Simulation summary

According to MACE-MPA-0 (machine-learned potential), cubic SrCaAuSb in F4̄3m has an energy of formation of -0.91 eV per atom.
According to r2SCAN+rVV10, tetragonal HfTa₃Ga₄Sb₄ in I4mm has an energy of formation of -0.23 eV per atom.